formula & space group & case & theory & remark & result \\
\hline
SiGe (F-43m) with S on 6.25% of the Si sites (1.5×10²¹ cm⁻³) & - & ordered alloy, periodic array of neutral dopants, at the undoped r2SCAN lattice, site symmetry -43m, no spin-orbit coupling & HSE06 on r²SCAN geometries & not checked against measurements; another form is close in energy, and other methods may prefer it; its carriers are neither clearly free nor bound & theoretical HOMO–LUMO gap of the doped supercell over the sampled k-points 0.078 eV \\
OCH$_3$-terminated α-cristobalite SiO$_2$(101) (4.9 OCH$_3$/nm²) & - & surface O atom (bonded to Si, and to In of the adsorbate; 1.2 Å below the adsorbate-free surface's top heavy atom) beside reacted InMe3 (split into C2H6In (on O) and C2H6 (with CH3 from the slab, with no bond to the surface)), coverage 0.61 per nm² & r²SCAN+rVV10 & other products may be lower & bond length d(O-Si) 1.59 angstrom; bond length between surface O and adsorbate In 2.07 angstrom \\
Pca2_1 Hf$_{0.5}$Zr$_{0.5}$O$_2$ (101) slab in vacuum (4 cation layers) & - & polar axis c, Hf and Zr in alternate planes, with 1 × (OH⁻ added on the positive face and H⁺ added on the negative face) per 37 Å² cell & LDA on r²SCAN+rVV10 geometries & not checked against measurements; sensitive to the arrangement of H & ΔE$_{vac}$ (P+ surface minus P− surface) -0.20 eV \\
gas-phase dissociation SbMe2(tBu)⁺ → SbMe(tBu)⁺ + CH3 & - & - & ωB97M-V//ωB97X-D3(BJ) & not checked against measurements & dissociation energy at 0 K 2.15 eV \\
gaseous ScEt2(NH2) & - & name: amidodiethylscandium & binary-encounter-Bethe (BEB) theory on Hartree-Fock orbitals with an ωB97M-V threshold & not checked against measurements & maximum total electron-impact ionization cross section 17.9 Å²; energy of the electron-impact ionisation cross-section maximum 72 eV \\
dissociation of adsorbed SiBr$_2$Cl into adsorbed SiBr$_2$ and Cl on Mo/Si-terminated tetragonal MoSi$_2$(110) & - & - & rev-vdW-DF2 & the saddle has no imaginary mode on a rigid slab & d(Cl–Si) at the transition state for the bond being cleaved 3.32 angstrom; net Bader charge on the adsorbate in the activated complex -0.76 e; E$_{ZPE}$(TS) − E$_{ZPE}$(IS) -0.01 eV \\
zincite (ZnO) & - & Ag–N defect pair (Ag$_\text{Zn}$–N$_\text{O}$), charge +2, spin 1, about Cs symmetry, nucleus: Zn with 3 O at 1.91 to 1.93 Å and 1 N at 2.05 Å, 2.05 Å from the atom with the most spin & hybrid DFT (HSE06) & - & ⁶⁷Zn quadrupolar coupling constant C$_Q$ 35.3 MHz; nuclear quadrupole coupling asymmetry η 0.03; spin density integrated over the atom's Voronoi cell 0.048 electrons; site-projected net spin of s character (PAW sphere) 0.004 electrons; p-orbital spin population in the atom's PAW sphere 0.022 electrons; d-orbital spin population in the atom's PAW sphere 0.022 electrons \\
bare monoclinic-phase HfO$_2$ ($\bar{1}$11) substrate & - & surface Hf atom (bonded to 6 O, and to F of the adsorbate; 1.1 Å below the adsorbate-free surface's top heavy atom) beside intact adsorbed ClF3, coverage 0.76 per nm² & r²SCAN+rVV10 & at best metastable, as a reacted form is lower & minimum Hf–O bond length 2.06 angstrom; length of the longest hafnium–oxygen bond 2.32 angstrom; bond length between surface Hf and adsorbate F 2.20 angstrom \\
(chd)Rh* -> (cyclo[CH$_2$CHCHCHCHCH])Rh* + H* on rhodium(100) & - & chd: 1,3-cyclohexadiene & harmonic transition-state theory on optB88-vdW//rev-vdW-DF2 & the same calculation in rev-vdW-DF2 missed its lab check on barriers; a bond is so stretched that an adsorbate may be little more than its pieces & log₁₀(k_−1/s⁻¹), reverse step, per site with θ = 1 for each reacting adsorbate, T = 300 °C 1.1 \\
4H-SiC & P63mc & As on Si's site next to vanadium (V, which isn't a vacancy) on Si's site, 4H polytype, charge +1, spin 1/2, on the hexagonal site of Si and the quasi-cubic site of Si, about Cs symmetry, nucleus: V with 4 C at 1.94 to 2.02 Å, part of the defect and with the most spin & DD-PBE0 on HSE06 geometries & not checked against measurements & ⁵¹V quadrupolar coupling constant 6.90 MHz \\
CuCl(110) & - & reaction Cu* + Cl* + PMe3(g) → Cu vacancy + CuCl(PMe3)(g) at a top Cu atom (originally bonded to 3 Cl), 1.60 nm² cell & RPBE//r²SCAN+rVV10 & not checked against measurements; the whole slab distorted, so it may not be the real surface & ΔE$_{rxn}$ per atom removed (overall reaction) -0.56 eV \\
hydrogen-terminated germanium (111) with one Ge-H bond per top-layer atom & - & etch step (*Ge)GeHF2 → *GeF + GeHF(g) (GeHF leaving), 1.25 nm² cell & HSE06-D3(BJ)//r²SCAN+rVV10 with a CCSD(T) cluster correction & r2SCAN+rVV10 missed its lab check on barriers; the products lie above the transition state; the saddle covers only part of the step & forward barrier height ΔE‡ 1.63 eV; overall E$_a$ (max. rise from any state to a later one, incl. desorption) 1.97 eV \\
sapphire (Al$_2$O$_3$) & - & Ca–H defect pair (Ca$_\text{Al}$–H$_\text{i}$), charge +2, spin 1, about C1 symmetry, nucleus: H with 1 O at 0.99 Å, part of the defect, 6.44 Å from the atom with the most spin & DD-PBE0 on HSE06 geometries & - & isotropic component of the ¹H hyperfine tensor 0.12 MHz; axial component b of the ¹H hyperfine tensor (with A∥ = a + 2b) 0.47 MHz; spin density integrated over the atom's Voronoi cell 0.000 electrons \\
aqueous conversion of [Hf(C2O4)(OH)(H2O)4]⁺ (pentagonal bipyramidal, singlet, ligand bound by 2 carboxyl O) to [Hf(C2O4)(OH)(H2O)5]⁺ (dodecahedral, singlet, ligand bound by 2 carboxyl O) & - & balanced by liquid water; ligand, in any protonation state: oxalate & ωB97M-V/SMD//B3LYP-D4 with no outer waters & not checked against measurements & ΔG° at 25 °C 12.7 kJ/mol \\
Ga$_2$O$_3$ (amorphous) & - & O atom (bonded to 4 Ga at 1.84 to 2.22 Å), defect-free, quenched sample 8 & r²SCAN with semicore states & such values missed their lab check; a learned potential made the glass & oxygen-17 quadrupolar coupling C_Q -3.36 MHz \\
reactant complex of the gas-phase protolysis Sc(Me-amd)3 + CH3OH → Sc(Me-amd)2(CH3O) + HMe-amd & - & singlet; HMe-amd: N,N'-dimethylacetamidine, Me-amd: N,N'-dimethylacetamidinate & ωB97M-V//ωB97X-D3(BJ) & not checked against measurements & enthalpy at 298 K with respect to the infinitely separated reactants -52.8 kJ/mol \\
Mg segregated to the (21$\bar{3}$1) twin boundary in hexagonal close-packed Ru & - & 1.07 solute atoms per nm² & RPBE & the same calculation in r2SCAN missed its lab check & energy change on moving the solute from its most stable bulk Ru site to the most stable segregation site (negative if bound) -0.82 eV \\
6-atom Mn cluster on the Ir(111) surface & - & lowest flat-lying form & r²SCAN+rVV10 & - & shortest intracluster Mn–Mn distance 2.78 angstrom; shortest bond length to surface Ir 2.50 angstrom; sum of the Bader charges of the cluster atoms 3.33 e; μ$_{spin}$(cluster), Hirshfeld 0.1 μ_B; adhesion energy relative to the free cluster frozen in its supported geometry (positive = bound) 18.04 eV \\
β-phase Si$_3$N$_4$ (0001) surface with areal densities of 6.0 NH$_2$/nm² and 6.0 NH/nm² & - & band of the wag of NH2 bonded to Hf (mixed with the torsion of NH2 bonded to Hf; one mode per cell) at the reacting site after the step N-HfCl2(NH2)* + NH3 → N-HfCl(NH2)2* + HCl (earlier: HfCl4 binds at N-H and loses Cl as HCl, then NH3 replaces the grafted group's Cl with NH2, releasing HCl), 1.5 nm² cell & rev-vdW-DF2 & not checked against measurements; the product may have lower forms; less sure, as it couples to atoms that were held & IR band intensity per simulation cell (electric field along the surface normal) 18 km/mol \\
a shorted capacitor of polar (Pca21) Hf0.5Zr0.5O2 (001) between RuAl(110) electrodes & - & 8 cation planes thick, ordered alloy, CsCl-type RuAl strained to fit the film, abrupt single-domain model, polarization counted from cubic fluorite, with 1/2 O removed and 1/2 F added for each outermost cation at its top interface, polarized away from the top interface & PBEsol on r²SCAN+rVV10 geometries & not checked against measurements & E$_⊥$ in the film (normal to the film plane, negative if opposing P) 0.9 MV/cm \\
amorphous InGaZnO4 with 6.9 OH per nm² & - & band of the O-H stretch of hydrogen-bonded OH bonded to Ga and In (the lower in wavenumber of 2 such; one mode per cell) at the reacting site before the step O-SiH2(NEt2)* + H2O → O-SiH2(OH)* + HNEt2 (earlier: SiH2(NEt2)2 binds at O-H and loses NEt2 as HNEt2), 1.2 nm² cell & r²SCAN+rVV10 & such values missed their lab check in r2SCAN+rVV10; one small patch, and a learned potential made the glass; rough for a hydrogen-bonded group & anharmonic wavenumber estimated from a Morse potential 2969 cm⁻¹ \\
Ti_3 on TiN(111):NH, with NH in all sites of the next N layer & - & lowest form found, including any reaction with the surface & r²SCAN+rVV10 & this method missed its lab check; it reacts with the surface, and a lower structure may well be missing; an idealized termination & average adatom–adatom binding energy per atom of the cluster, isolated-adatom reference (positive = attractive) 0.44 eV \\
P on N's site beside a vacancy of N in free-standing monolayer h-BN & - & - & rev-vdW-DF2 & depends on the cell's size; not checked against measurements & formation energy when neutral (from black P and N2 gas) 10.57 eV \\
Mo(110) (clean) & - & band of the symmetric C-H stretch of CH3 bonded to N (one mode per cell) at the reacting site after the step NMe2* → MeN=CH2* + H* (earlier: NMe2 is adsorbed alone), 1.1 nm² cell & rev-vdW-DF2 & such values missed their lab check in r2SCAN+rVV10; the product may have lower forms & harmonic vibrational wavenumber ν̃ 2894 cm⁻¹ \\